Simulation summary

With rev-vdW-DF2, we obtain for a single O-for-Si substitution in the terminating Si plane of PtSi(011) (oxygen atom shifts off its nominal site on relaxing, crystal axes b < a < c) (remark: a host atom moved far off its site; metastable, as the impurity lies lower away from the site) a Δz of O from the topmost clean-surface atoms (positive outward) of 0.65 Å, an off-centre displacement of the oxygen atom of 1.52 Å, a shortest O–Si distance of 1.61 Å, a net Bader charge of O of -1.23 e and a maximum relaxation distance of any host atom of 1.42 Å.
With rev-vdW-DF2, we obtain for Al/Sc-terminated Al<sub>3</sub>Sc(111) with one outermost Al atom replaced by O (oxygen relaxes away from the ideal site) (remark: metastable, as a structure with a displaced host atom lies lower) a Δz of O from the topmost clean-surface atoms (positive outward) of -0.11 Å, an off-centre displacement of the oxygen atom of 1.50 Å, a shortest O–Al distance of 1.79 Å, a shortest O–Sc distance of 1.99 Å, a net Bader charge of O of -1.49 e and a maximum relaxation distance of any host atom of 0.52 Å.